First-principles data

[DFT-HSE06] Br2LiTl (space group Cmcm, orthorhombic): theoretical minimum direct band gap = 4.367 eV, reciprocal of the direction-averaged inverse hole effective mass = 0.706 mₑ
[DFT-HSE06] Fe2AlSi (space group P4/mmm), -2.4% biaxial strain in the (100) plane: density of states N(E) averaged over approximately EF ± 0.2 eV = 0.255 states/eV per atom, average Fermi velocity = 6.371 10⁵ m/s, E_strain = 20.76 meV/atom, average of the two in-plane principal stresses (tension taken as positive) = -13.53 GPa
[DFT-PBEsol] HfLiPtTl (space group F-43m, cubic): elastic stiffness c44 = 90.56 GPa, Poisson's ratio (Voigt–Reuss–Hill average) = 0.311, polycrystalline P-wave velocity = 3.860 km s⁻¹, polycrystalline shear wave velocity = 2.022 km s⁻¹, elastic-constant Debye temperature TD = 261.5 K
[rev-vdW-DF2] CSi8Sn (space group R3m, rhombohedral) (remark: doubtful: it includes the strain energy of another functional's geometry): formation energy = 0.3 eV/atom